DFT results

Compound, Space group, Functional, Remark, Result
ordered MgHf0.5Zr1.5In, "Fmmm, no. 69", PET-OMat-S (machine-learned potential), -, formation energy from the elements -0.15 eV atom⁻¹
BeCd2SeTe2, "Imm2, no. 44", PBEsol, without LO-TO splitting, top zone-centre optical mode 436 1/cm